Formula	Case	Theory	Remark	Result
dissociation of adsorbed SiCl3N(CH3)2 into adsorbed SiCl2N(CH3)2 and Cl on the Co/Si-terminated CoSi2(110) surface	-	harmonic transition-state theory on r²SCAN+rVV10//rev-vdW-DF2	the same calculation in rev-vdW-DF2 missed its lab check on barriers	log10 of the forward rate constant in s⁻¹ at 200 °C 7.3; log10 of the forward rate constant in s⁻¹ at 300 °C 7.9; log10 of the forward rate constant in s⁻¹ at 400 °C 8.4; log10 of the reverse rate coefficient in s⁻¹ per surface site at 300 °C, for unit coverages of the reacting species -0.8; log10 of the reactive uptake coefficient per gas-surface collision at T = 300 °C -2.9
the reaction SiH2* → SiH* + H* on Si-terminated C54-TiSi2(111)	-	harmonic transition-state theory on r²SCAN+rVV10//rev-vdW-DF2	the same calculation in rev-vdW-DF2 missed its lab check on barriers; the surface itself rearranges	log10 of the forward rate constant in s⁻¹ at 200 °C 7.8; log10 of the forward rate constant in s⁻¹ at 300 °C 8.7; log10 of the forward rate constant in s⁻¹ at 400 °C 9.2; log10 of the reverse rate coefficient in s⁻¹ per surface site at 300 °C, for unit coverages of the reacting species 8.7
elementary step *Al(N(CH3)2)2Cl → *Al(N(CH3)2)Cl + *N(CH3)2 over the Al–Rh-terminated RhAl (110) facet	-	harmonic transition-state theory on RPBE//rev-vdW-DF2	-	log10 of the forward rate constant in s⁻¹ at 200 °C 6.7; log10 of the forward rate constant in s⁻¹ at 300 °C 7.9; log10 of the forward rate constant in s⁻¹ at 400 °C 8.8; log10 of the reverse rate coefficient in s⁻¹ per surface site at 300 °C, for unit coverages of the reacting species 8.2; log10 of the reactive uptake coefficient per gas-surface collision at T = 300 °C -2.7
reaction Ir(CO)* → Ir* + CO* on Ir(111) precovered with 5.8 CO per nm²	in-plane cell area 1.03 nm²	harmonic transition-state theory on r²SCAN+rVV10//rev-vdW-DF2	the same calculation in rev-vdW-DF2 missed its lab check on clean surfaces' barriers; may be too fast, as any rise to the separated fragments isn't counted	log10 of the forward rate constant in s⁻¹ at 200 °C 3.7; log10 of the forward rate constant in s⁻¹ at 300 °C 5.2; log10 of the forward rate constant in s⁻¹ at 400 °C 6.2
C2H5* ⟶ C2H4* + H* at the Si-terminated (011) facet of PtSi (lattice constants b < a < c)	-	harmonic transition-state theory on RPBE//rev-vdW-DF2	-	log10 of the forward rate constant in s⁻¹ at 200 °C -2.0; log10 of the forward rate constant in s⁻¹ at 300 °C 0.6; log10 of the forward rate constant in s⁻¹ at 400 °C 2.5; log10 of the reverse rate coefficient in s⁻¹ per surface site at 300 °C, for unit coverages of the reacting species -0.3
Al(C2H5)2* + NiCl2* → Al(C2H5)2Cl* + NiCl* on NiAl(110) (Al/Ni termination)	-	harmonic transition-state theory on RPBE//rev-vdW-DF2	the saddle is only one stage's, and another may be higher; DFT didn't follow the whole path	log10 of the site-normalized forward rate constant in s⁻¹ at unit coverages, 200 °C 6.1; log10 of the site-normalized forward rate constant in s⁻¹ at unit coverages, 300 °C 7.1; log10 of the site-normalized forward rate constant in s⁻¹ at unit coverages, 400 °C 7.8; log10 of the reverse rate coefficient in s⁻¹ per surface site at 300 °C, for unit coverages of the reacting species 7.8
detachment of CH3C(CH2)(CH3)N from the W adatom of W(CH3C(CH2)(CH3)N)* on W(110), with CH3C(CH2)(CH3)N remaining on the surface	-	harmonic transition-state theory on rev-vdW-DF2	this method missed its lab check on barriers; the saddle is mainly another motion than the bond's breaking	log10 of the forward rate constant in s⁻¹ at 200 °C 11.0; log10 of the forward rate constant in s⁻¹ at 300 °C 11.3; log10 of the forward rate constant in s⁻¹ at 400 °C 11.5; log10 of the reverse rate coefficient in s⁻¹ per surface site at 300 °C, for unit coverages of the reacting species 9.0
reaction Ru(cymene)(chd)* → Ru(cyclo[C(CH(CH2)(CH3))CHCHC(CH3)CHCH])(chd)* + H* on Ru(10-15)	chd: 1,3-cyclohexadiene, cymene: p-cymene	harmonic transition-state theory on RPBE//rev-vdW-DF2	-	log10 of the forward rate constant in s⁻¹ at 200 °C 3.0; log10 of the forward rate constant in s⁻¹ at 300 °C 4.6; log10 of the forward rate constant in s⁻¹ at 400 °C 5.8; log10 of the reverse rate coefficient in s⁻¹ per surface site at 300 °C, for unit coverages of the reacting species 6.6; log10 of the reactive uptake coefficient per gas-surface collision at T = 300 °C 0.0
the reaction H2* + Br* → HBr* + H* on Al-terminated Al3Ta(110)	-	harmonic transition-state theory on r²SCAN+rVV10//rev-vdW-DF2	the same calculation in rev-vdW-DF2 missed its lab check on barriers	log10 of the site-normalized forward rate constant in s⁻¹ at unit coverages, 200 °C -6.1; log10 of the site-normalized forward rate constant in s⁻¹ at unit coverages, 300 °C -3.3; log10 of the site-normalized forward rate constant in s⁻¹ at unit coverages, 400 °C -1.3; log10 of the reverse rate coefficient in s⁻¹ per surface site at 300 °C, for unit coverages of the reacting species 12.4
the reaction Al(CH3)3F* → Al(CH3)2F* + CH3* on Rh(111)	-	harmonic transition-state theory on r²SCAN+rVV10//rev-vdW-DF2	the same calculation in rev-vdW-DF2 missed its lab check on barriers; a bond is so stretched that an adsorbate may be little more than its pieces; a pose with a barely broken bond is lower; the path may not begin at the reactant's pose; DFT didn't follow the whole path; the slab's lower magnetic state isn't used	log10 of the forward rate constant in s⁻¹ at 200 °C 11.6; log10 of the forward rate constant in s⁻¹ at 300 °C 11.6; log10 of the forward rate constant in s⁻¹ at 400 °C 11.5
splitting of chemisorbed MoI4 into adsorbed MoI3 and an iodine adatom on Si-terminated Mo3Si(110)	-	harmonic transition-state theory on optB88-vdW//rev-vdW-DF2	the same calculation in rev-vdW-DF2 missed its lab check on barriers; it probably has a faster way to split	log10 of the forward rate constant in s⁻¹ at 200 °C 10.0; log10 of the forward rate constant in s⁻¹ at 300 °C 10.5; log10 of the forward rate constant in s⁻¹ at 400 °C 10.9; log10 of the reverse rate coefficient in s⁻¹ per surface site at 300 °C, for unit coverages of the reacting species 2.8; log10 of the reactive uptake coefficient per gas-surface collision at T = 300 °C 0.0
dissociation of adsorbed CH3CH(CH3)NCHCNCH(CH3)CH3 into adsorbed CH3CH(CH3)NCCHNC(CH3)CH3 and H on the Co/Si-terminated CoSi(100) surface	-	harmonic transition-state theory on RPBE//rev-vdW-DF2	-	log10 of the forward rate constant in s⁻¹ at 200 °C 2.4; log10 of the forward rate constant in s⁻¹ at 300 °C 4.1; log10 of the forward rate constant in s⁻¹ at 400 °C 5.4; log10 of the reverse rate coefficient in s⁻¹ per surface site at 300 °C, for unit coverages of the reacting species 9.4
reaction CH* → C* + H* on Si-terminated TaSi2(10-12)	-	harmonic transition-state theory on rev-vdW-DF2	this method missed its lab check on barriers; the surface itself rearranges	log10 of the forward rate constant in s⁻¹ at 200 °C -0.9; log10 of the forward rate constant in s⁻¹ at 300 °C 1.6; log10 of the forward rate constant in s⁻¹ at 400 °C 3.4; log10 of the reverse rate coefficient in s⁻¹ per surface site at 300 °C, for unit coverages of the reacting species 7.7
the reaction NiCl2* + H* → NiCl* + HCl* on Si-terminated NiSi2(111)	-	harmonic transition-state theory on optB88-vdW//rev-vdW-DF2	the same calculation in rev-vdW-DF2 missed its lab check on barriers	log10 of the site-normalized forward rate constant in s⁻¹ at unit coverages, 200 °C -3.2; log10 of the site-normalized forward rate constant in s⁻¹ at unit coverages, 300 °C -0.3; log10 of the site-normalized forward rate constant in s⁻¹ at unit coverages, 400 °C 1.8; log10 of the reverse rate coefficient in s⁻¹ per surface site at 300 °C, for unit coverages of the reacting species 4.0
surface reaction MoCl4(ads) + BH2(ads) → MoCl3(ads) + BH2Cl(ads) on Mo(110)	-	harmonic transition-state theory on RPBE//rev-vdW-DF2	only an estimate, as no saddle converged	log10 of the site-normalized forward rate constant in s⁻¹ at unit coverages, 200 °C 0.8; log10 of the site-normalized forward rate constant in s⁻¹ at unit coverages, 300 °C 3.0; log10 of the site-normalized forward rate constant in s⁻¹ at unit coverages, 400 °C 4.5; log10 of the reverse rate coefficient in s⁻¹ per surface site at 300 °C, for unit coverages of the reacting species 11.2
Br atom transfer from adsorbed SiBr2 to the Si-terminated (112) surface of tetragonal MoSi2, leaving SiBr*	-	harmonic transition-state theory on rev-vdW-DF2	this method missed its lab check on barriers	log10 of the forward rate constant in s⁻¹ at 200 °C 10.7; log10 of the forward rate constant in s⁻¹ at 300 °C 11.0; log10 of the forward rate constant in s⁻¹ at 400 °C 11.2; log10 of the reactive uptake coefficient per gas-surface collision at T = 300 °C 0.0
dissociation of adsorbed CH3N(C)CH3 into adsorbed CH3N(C)CH2 and H on the Al/Co-terminated CoAl(110) surface	-	harmonic transition-state theory on optB88-vdW//rev-vdW-DF2	the same calculation in rev-vdW-DF2 missed its lab check on barriers	log10 of the forward rate constant in s⁻¹ at 200 °C -1.3; log10 of the forward rate constant in s⁻¹ at 300 °C 1.2; log10 of the forward rate constant in s⁻¹ at 400 °C 3.0; log10 of the reverse rate coefficient in s⁻¹ per surface site at 300 °C, for unit coverages of the reacting species 3.7
elementary step CCC* → C2* + C* on NbSi2(10-12) with Si termination	-	harmonic transition-state theory on optB88-vdW//rev-vdW-DF2	the same calculation in rev-vdW-DF2 missed its lab check on barriers; the surface itself rearranges; the saddle has no imaginary mode on a rigid slab; the barrier may be too low, as DFT didn't follow the whole path	log10 of the forward rate constant in s⁻¹ at 200 °C -8.7; log10 of the forward rate constant in s⁻¹ at 300 °C -4.9; log10 of the forward rate constant in s⁻¹ at 400 °C -2.2
Al(C2H5)3Cl(a) → Al(C2H5)2Cl(a) + C2H5(a) at the Al-terminated Al3Ti(110) surface	-	harmonic transition-state theory on rev-vdW-DF2	this method missed its lab check on barriers; an earlier saddle may be higher; only an estimate, as no saddle converged; further bonds break past the saddle	log10 of the forward rate constant in s⁻¹ at 200 °C 9.8; log10 of the forward rate constant in s⁻¹ at 300 °C 10.3; log10 of the forward rate constant in s⁻¹ at 400 °C 10.7; log10 of the reverse rate coefficient in s⁻¹ per surface site at 300 °C, for unit coverages of the reacting species 7.2
TiI4(ads) + AlH2(ads) → AlH2I(ads) + TiI3(ads) on Al-terminated γ-TiAl(110)	-	harmonic transition-state theory on rev-vdW-DF2	this method missed its lab check on barriers; an adsorbed state has a lower form, perhaps behind a barrier; the path may rise further; only an estimate, as no saddle converged	log10 of the site-normalized forward rate constant in s⁻¹ at unit coverages, 200 °C 12.3; log10 of the site-normalized forward rate constant in s⁻¹ at unit coverages, 300 °C 12.3; log10 of the site-normalized forward rate constant in s⁻¹ at unit coverages, 400 °C 12.3
reaction NH* + O* → OH* + N* on Si-terminated ZrSi2(021) (axes c < a < b)	-	harmonic transition-state theory on optB88-vdW//rev-vdW-DF2	the same calculation in rev-vdW-DF2 missed its lab check on barriers	log10 of the site-normalized forward rate constant in s⁻¹ at unit coverages, 200 °C 0.5; log10 of the site-normalized forward rate constant in s⁻¹ at unit coverages, 300 °C 2.7; log10 of the site-normalized forward rate constant in s⁻¹ at unit coverages, 400 °C 4.2; log10 of the reverse rate coefficient in s⁻¹ per surface site at 300 °C, for unit coverages of the reacting species 8.8
AlI4_ads → AlI3_ads + I_ads on aluminum-terminated theta-phase CuAl2(001)	-	harmonic transition-state theory on RPBE//rev-vdW-DF2	an adsorbate has partly split	log10 of the forward rate constant in s⁻¹ at 200 °C 11.1; log10 of the forward rate constant in s⁻¹ at 300 °C 11.3; log10 of the forward rate constant in s⁻¹ at 400 °C 11.4
MoO2Cl2* + H* → MoO2Cl* + HCl* on the Mo/N-terminated β-Mo2N(001) surface	-	harmonic transition-state theory on rev-vdW-DF2	this method missed its lab check on barriers; probably too high; only an estimate, as no saddle converged	log10 of the site-normalized forward rate constant in s⁻¹ at unit coverages, 200 °C -11.7; log10 of the site-normalized forward rate constant in s⁻¹ at unit coverages, 300 °C -7.0; log10 of the site-normalized forward rate constant in s⁻¹ at unit coverages, 400 °C -3.7; log10 of the reverse rate coefficient in s⁻¹ per surface site at 300 °C, for unit coverages of the reacting species 12.0
reaction H2O* + I* → HI* + OH* on the Co(0001) surface	-	harmonic transition-state theory on RPBE//rev-vdW-DF2	-	log10 of the site-normalized forward rate constant in s⁻¹ at unit coverages, 200 °C -5.5; log10 of the site-normalized forward rate constant in s⁻¹ at unit coverages, 300 °C -2.5; log10 of the site-normalized forward rate constant in s⁻¹ at unit coverages, 400 °C -0.3; log10 of the reverse rate coefficient in s⁻¹ per surface site at 300 °C, for unit coverages of the reacting species 11.2